First-principles data

Compound; Space group; System; Theory; Remark; Surface energy γ [J/m2]
Ca2Al3Si; #191; (10-11) face; DFT-r2SCAN; -; 1.0
SmPtSi; #109; (101) face; DFT-r2SCAN; -; 1.5
GdMoB4; #55; (010) face; DFT-r2SCAN; -; 2.6
MgCdSi2P4; #82; (100) face; DFT-r2SCAN; -; 1.2
N2S3O5; #14; (111) face; r2SCAN+rVV10; -; 0.2
MgHgSi2P4; #82; (110) face; DFT-r2SCAN; -; 0.8
Ti4NiAl11; P4mm; (112) surface; DFT-r2SCAN; -; 1.7
WSi15N32; #148; (3-2-12) face; DFT-r2SCAN; may be polar; 2.6